formula; symmetry; case; method; remark; result
ordered CoGa0.75Al0.25; I4/mmm, No. 139; -; r2SCAN meta-GGA; -; magnetic moment 0.0 μB/atom
TlLuF6 (01-12) surface; R-3, No. 148; -; r2SCAN meta-GGA; may be polar; γ_surf 1.1 J m-2
SrO2; I4/mmm, No. 139; -; r2SCAN+rVV10; -; "shear modulus 52 GPa; modulus of elasticity 131 GPa"
Rh6InAl4Sn (001) surface; Pmmm, No. 47; sites: 2; RPA, on RPBE's structures; -; CO adsorption energy E_ads calculated within the random-phase approximation (RPA) -0.13 eV
V9Hg2B16; P-6m2, No. 187; -; r2SCAN meta-GGA; -; V/N 9 Å³ per atom
SrMg30B42; P-62m; -; r2SCAN meta-GGA; -; magnetic moment 0.0 μB/atom
MgWOsZn; F-43m; -; HSE06 hybrid DFT; -; theoretical energy gap 0.2 eV
MnRuGa2; I4/mmm, No. 139; neutral Mn vacancy, μ_Mn at the Mn-rich limit; r2SCAN meta-GGA; -; energy of formation 0.8 eV
Na7TlCl8; R-3m, No. 166; -; r2SCAN+rVV10; -; "shear modulus 16 GPa; modulus of elasticity 41 GPa"
Ca2Si3O8; P21/c, No. 14; -; r2SCAN meta-GGA; -; "self-trapped hole level depth 2.50 eV; EST(h⁺) 0.93 eV; O-site self-trapped hole (STH) level above the valence band edge 2.50 eV"
Hf3B5Bi; P-3m1, No. 164; non-spin-polarized; r2SCAN meta-GGA; -; V/N 13 Å³ per atom
Sc2V2O7; Fd-3m; -; r2SCAN meta-GGA; -; compression modulus 223 GPa